First-principles data

With PBEsol ΔSCF on r²SCAN geometries, we obtain for a Ta atom (bonded to 6 N at 2.20 to 2.28 Å; 4.4 Å into the electrode from the electrode's outer plane) in a stack of a-HfO2 between two TaN(001) contacts (4.8 extra O/nm²) (remark: atoms' shifts narrowly missed their lab check; one small model of the interface; the stack has a lower, rebuilt form) a Ta 4f binding energy relative to gas-phase TaF5 (solid referenced to the Fermi level, gas to the vacuum level) of -11.40 eV, a Ta 4f binding energy shift relative to the average peak position in the electrode interior of -0.01 eV, an initial-state ΔBE(Ta 4f) vs. mean line in the electrode interior of -0.01 eV and a core-hole screening contribution to the Ta 4f binding energy shift from the average line position inside the electrode of 0.00 eV.